Formula, Space group, System, Method, Remark, Result
CdI6Mg2, C2/m, -, rev-vdW-DF2, -, CBM effective mass 0.71 mₑ
Mg4Ti5, I4/mmm, -, DFT-PBEsol, -, density of electronic states g(E) within roughly 0.2 eV on either side of the Fermi level 0.975 states/eV per atom; spin polarization near E_F -6.84 %; max. atomic spin moment m_s 0.411 μB
Ta4RhIn, I422, -, DFT-HSE06, -, average volume per atom 18.0 Å³ per atom
HLaS, P-6m2, -, DFT-r2SCAN, -, lowest zone-center optical phonon frequency (negative if imaginary) 202.2 cm^-1
CaFeGeO6Sr, I-4m2, -, DFT-PBEsol, -, total magnetic moment per atom 0.35 μB per atom
Ca3BeN2O, P4/mmm, -, DFT-HSE06, -, "elastic constant C13 50.27 GPa; elastic constant C33 223.4 GPa; elastic constant C44 26.99 GPa; Poisson's ratio from the Hill-averaged bulk and shear moduli 0.285; speed of sound (longitudinal, polycrystalline) 7.538 km s⁻¹; transverse sound velocity v_t of the polycrystalline aggregate 4.136 km s⁻¹"
4H-germanium, P6_3/mmc, under uniaxial strain of +2% in the [0001] direction, Tersoff (force field), -, energy relative to the unstrained structure 4.265 meV atom⁻¹; axial stress under uniaxial loading (tensile positive) 2.994 GPa
Ca2NiO6Pd, R3, -, PET-OMat-S (machine-learned potential), -, average volume per atom 12.3 Å³ per atom
AlAu2CuTe4, Aem2, at 1 GPa, DFT-HSE06, -, density of electronic states g(E) within roughly 0.4 eV on either side of the Fermi level 0.446 states/eV per atom
GaIn5Sb6, C222, ε_biax = +3% in the (010) plane, MACE-MPA-0 (machine-learned potential), -, energy relative to the unstrained structure 8.898 meV atom⁻¹; average in-plane stress (tensile positive) 1.336 GPa
BaTa2Se2S4, Cm, -, DFT-HSE06, -, unit cell dimension a 11.88 Å; b 4.720 Å; unit-cell edge length c 9.550 Å; ρ 5.194 g/cc; average distance from each atom to its closest neighbor 2.426 Å; angle β between the conventional lattice vectors a and c 110.3 deg
CoCu2O2S2Sr2, I4/mmm, -, DFT-PBEsol, -, formation enthalpy -1.41 eV per atom
La3MgO, Pm-3m, "+2% uniaxial deformation along [001], cell otherwise fixed", DFT-HSE06, -, density of electronic states g(E) within roughly 0.2 eV on either side of the Fermi level 0.566 states/eV per atom
Y3O2, R-3m, -, DFT-PBEsol, "doubtful: the average over energy may be far from the value at the Fermi level itself, and can even change the other way", density of electronic states g(E) within roughly 0.2 eV on either side of the Fermi level 0.855 states/eV per atom
CoPtAs, P4/nmm, -, DFT-r2SCAN, -, density of electronic states g(E) within roughly 0.2 eV on either side of the Fermi level 0.277 states/eV per atom
La2NbO8Ta, C2, -, DFT-HSE06, -, average volume per atom 13.8 Å³ per atom
CoIrLa, Imma, at 20 GPa, DFT-PBEsol, -, lowest zone-center optical phonon frequency (negative if imaginary) 67.40 cm^-1
BaSr4Y4, I4/mmm, -, vdW-DF-cx, -, density of electronic states g(E) within roughly 0.2 eV on either side of the Fermi level 1.707 states/eV per atom
C4H8N2O4, C2/m, -, HSE06+D3(BJ), -, calculated minimum vertical band gap 4.624 eV
Co3In2, P4/mmm, -, MACE-MPA-0 (machine-learned potential), -, bulk modulus K 132 GPa
CdPb3Se4, P4/mmm, under uniaxial strain of -1.5% in the [110] direction, DFT-HSE06, -, calculated band gap 0.30 eV
cubic perovskite BTO, -, "(001) biaxial strain, ε_∥ = -2.4%, ε_⊥ = 0", PET-MAD-S 1.6 (machine-learned potential), -, energy relative to the unstrained structure 19.98 meV atom⁻¹; average in-plane stress (tensile positive) -11.15 GPa
GeNiTi, P-6m2, constrained to the TiIrGe lattice, DFT-r2SCAN, -, bulk modulus K 106 GPa
ruthenium(VIII) oxide, C2/c, ε_biax = -1% in the (100) plane, r2SCAN+D3(BJ), doubtful, hole effective mass m_h* harmonically averaged over directions 2.381 mₑ